First-principles data

According to r²SCAN, an O vacancy holding one H in amorphous In-Si oxide (In:Si = 5:1) (charge +1, with H bonded to In at 1.76 Å, In at 2.29 Å, and 2.44 Å from the nearest O) (remark: a learned potential made the glass; this method's wavenumbers just missed their lab check) has a highest harmonic wavenumber of H of 1624 cm-1 and a Bader charge of H of -0.40 e.
According to r²SCAN, substitutional hydrogen on an oxygen site, H_O, in amorphous indium gallium zinc oxide (In:Ga:Zn = 10:1:1) (q = +1, H–In = 1.90 and 2.25 Å, nearest O at 2.71 Å from H) (remark: a learned potential made the glass; this method's wavenumbers just missed their lab check) has a highest harmonic wavenumber of H of 1221 cm-1 and a Bader charge of H of -0.47 e.
At the r²SCAN level, interstitial H in non-crystalline In-Zn oxide of metal ratio In:Zn = 1:3 (q = -1, H–Zn = 1.59 and 1.72 Å, nearest O at 2.42 Å from H) (remark: a learned potential made the glass; this method's wavenumbers just missed their lab check) shows a highest harmonic wavenumber of H of 1669 cm-1 and a Bader charge of H of -0.38 e.
At the r²SCAN level, H at an interstitial site in amorphous In-Ga-Zn oxide (In:Ga:Zn = 3:1:2 at. ratio) (Ga–H–In bridge in charge state -1, Ga–H 1.77 Å, H–In 1.83 Å, min. H···O separation 2.29 Å) (remark: a learned potential made the glass; this method's wavenumbers just missed their lab check) shows a highest harmonic wavenumber of H of 1501 cm-1 and a Bader charge of H of -0.44 e.
According to r²SCAN, H at an interstitial site in amorphous In-Ga-Zn oxide (In:Ga:Zn = 3:1:1 at. ratio) (Zn–H–In bridge in charge state -1, Zn–H 1.57 Å, H–In 1.98 Å, min. H···O separation 2.42 Å) (remark: a learned potential made the glass; this method's wavenumbers just missed their lab check) has a highest harmonic wavenumber of H of 1782 cm-1 and a Bader charge of H of -0.43 e.
According to r²SCAN, H at an interstitial site in amorphous In-Ga-Zn oxide (In:Ga:Zn = 2:1:3 at. ratio) (q = -1, H–Zn = 1.68 and 1.86 Å, nearest O at 2.66 Å from H) (remark: a learned potential made the glass; this method's wavenumbers just missed their lab check) has a highest harmonic wavenumber of H of 1371 cm-1 and a Bader charge of H of -0.44 e.
At the r²SCAN level, an O vacancy holding one H in amorphous Ga-Zn oxide (Ga:Zn = 5:1) (charge +1, with H bonded to Ga at 1.56 Å, and 2.43 Å from the nearest O) (remark: a learned potential made the glass; this method's wavenumbers just missed their lab check) shows a highest harmonic wavenumber of H of 1907 cm-1 and a Bader charge of H of -0.44 e.
According to r²SCAN, H_i in amorphous InGaZnO<sub>4</sub> (charge -1, with H bonded to In at 1.83 Å, Zn at 2.02 Å, In at 2.17 Å, and 2.31 Å from the nearest O) (remark: a learned potential made the glass; this method's wavenumbers just missed their lab check) has a highest harmonic wavenumber of H of 1546 cm-1 and a Bader charge of H of -0.48 e.
According to r²SCAN, H_i in amorphous Ga<sub>2</sub>O<sub>3</sub> (q = -1, H–Ga = 1.57 and 1.85 Å, nearest O at 2.31 Å from H) (remark: a learned potential made the glass; this method's wavenumbers just missed their lab check) has a highest harmonic wavenumber of H of 1952 cm-1 and a Bader charge of H of -0.45 e.
According to r²SCAN, H at an interstitial site in amorphous In-Ga-Zn oxide (In:Ga:Zn = 2:3:1 at. ratio) (Ga–H–Zn bridge in charge state -1, Ga–H 1.70 Å, H–Zn 1.77 Å, min. H···O separation 2.57 Å) (remark: a learned potential made the glass; this method's wavenumbers just missed their lab check) has a highest harmonic wavenumber of H of 1578 cm-1 and a Bader charge of H of -0.48 e.
At the r²SCAN level, an O vacancy holding one H in amorphous In-Ga oxide (In:Ga = 3:1) (charge -1, with H bonded to Ga at 1.55 Å, and 2.52 Å from the nearest O) (remark: a learned potential made the glass; this method's wavenumbers just missed their lab check) shows a highest harmonic wavenumber of H of 1919 cm-1 and a Bader charge of H of -0.44 e.
At the r²SCAN level, a single H substituting for one O in amorphous Ga–Zn oxide of composition Ga:Zn = 1:2 (Ga–H–Zn bridge in charge state +1, Ga–H 1.68 Å, H–Zn 1.71 Å, min. H···O separation 2.45 Å) (remark: a learned potential made the glass; this method's wavenumbers just missed their lab check) shows a highest harmonic wavenumber of H of 1689 cm-1 and a Bader charge of H of -0.46 e.
At the r²SCAN level, interstitial H in non-crystalline In-Ga oxide of metal ratio In:Ga = 1:2 (In–H–Ga bridge in charge state -1, In–H 1.84 Å, H–Ga 2.15 Å, min. H···O separation 2.59 Å) (remark: a learned potential made the glass; this method's wavenumbers just missed their lab check) shows a highest harmonic wavenumber of H of 1347 cm-1 and a Bader charge of H of -0.45 e.
According to r²SCAN, substitutional hydrogen on an oxygen site, H_O, in amorphous indium gallium zinc oxide (In:Ga:Zn = 1:2:1) (Ga–H–Zn bridge in charge state +1, Ga–H 1.66 Å, H–Zn 1.78 Å, min. H···O separation 2.89 Å) (remark: a learned potential made the glass; this method's wavenumbers just missed their lab check) has a highest harmonic wavenumber of H of 1550 cm-1 and a Bader charge of H of -0.45 e.
At the r²SCAN level, interstitial H in non-crystalline In-Zn oxide of metal ratio In:Zn = 5:1 (q = -1, H–In = 1.87 and 1.92 Å, nearest O at 2.61 Å from H) (remark: a learned potential made the glass; this method's wavenumbers just missed their lab check) shows a highest harmonic wavenumber of H of 1615 cm-1 and a Bader charge of H of -0.47 e.
According to r²SCAN, H at an interstitial site in amorphous In-Ga-Zn oxide (In:Ga:Zn = 2:1:1 at. ratio) (charge -1, H coordinated to Ga at 1.61 Å, nearest-neighbour O of H at 2.53 Å) (remark: a learned potential made the glass; this method's wavenumbers just missed their lab check) has a highest harmonic wavenumber of H of 1748 cm-1 and a Bader charge of H of -0.46 e.
According to r²SCAN, a single H substituting for one O in amorphous Ga–Zn oxide of composition Ga:Zn = 1:1 (q = -1, H–Ga = 1.56 and 1.99 Å, nearest O at 2.52 Å from H) (remark: a learned potential made the glass; this method's wavenumbers just missed their lab check) has a highest harmonic wavenumber of H of 1856 cm-1 and a Bader charge of H of -0.41 e.
At the r²SCAN level, substitutional hydrogen on an oxygen site, H_O, in amorphous indium gallium zinc oxide (In:Ga:Zn = 5:1:6) (charge state q = -1, hydrogen forming 1.63 and 1.65 Å bonds to Zn and a bond of 2.40 Å to In, with its nearest O at 2.45 Å) (remark: a learned potential made the glass; this method's wavenumbers just missed their lab check) shows a highest harmonic wavenumber of H of 1645 cm-1 and a Bader charge of H of -0.45 e.
At the r²SCAN level, interstitial H in non-crystalline In-Ga oxide of metal ratio In:Ga = 2:1 (Ga–H–In bridge in charge state -1, Ga–H 1.81 Å, H–In 1.83 Å, min. H···O separation 2.46 Å) (remark: a learned potential made the glass; this method's wavenumbers just missed their lab check) shows a highest harmonic wavenumber of H of 1630 cm-1 and a Bader charge of H of -0.47 e.
At the r²SCAN level, a single H substituting for one O in amorphous In–Zn oxide of composition In:Zn = 1:2 (q = +1, H–Zn = 1.63 and 1.72 Å, nearest O at 2.74 Å from H) (remark: a learned potential made the glass; this method's wavenumbers just missed their lab check) shows a highest harmonic wavenumber of H of 1493 cm-1 and a Bader charge of H of -0.41 e.
At the r²SCAN level, a single H substituting for one O in amorphous In–Ga oxide of composition In:Ga = 1:1 (Ga–H–In bridge in charge state +1, Ga–H 1.80 Å, H–In 1.84 Å, min. H···O separation 2.30 Å) (remark: a learned potential made the glass; this method's wavenumbers just missed their lab check) shows a highest harmonic wavenumber of H of 1520 cm-1 and a Bader charge of H of -0.44 e.
According to r²SCAN, an O vacancy holding one H in amorphous In-Zn oxide (In:Zn = 1:5) (charge -1, with H bonded to Zn at 1.60 Å, Zn at 1.79 Å, Zn at 2.22 Å, and 2.30 Å from the nearest O) (remark: a learned potential made the glass; this method's wavenumbers just missed their lab check) has a highest harmonic wavenumber of H of 1638 cm-1 and a Bader charge of H of -0.43 e.
According to r²SCAN, interstitial H in amorphous Ga-Zn oxide (Ga:Zn = 1:5) (charge -1, with H bonded to Zn at 1.67 Å, Zn at 1.80 Å, and 2.71 Å from the nearest O) (remark: a learned potential made the glass; this method's wavenumbers just missed their lab check) has a highest harmonic wavenumber of H of 1444 cm-1 and a Bader charge of H of -0.45 e.
At the r²SCAN level, substitutional hydrogen on an oxygen site, H_O, in amorphous indium gallium zinc oxide (In:Ga:Zn = 1:3:2) (Zn–H–Ga bridge in charge state -1, Zn–H 1.58 Å, H–Ga 1.83 Å, min. H···O separation 2.31 Å) (remark: a learned potential made the glass; this method's wavenumbers just missed their lab check) shows a highest harmonic wavenumber of H of 1806 cm-1 and a Bader charge of H of -0.43 e.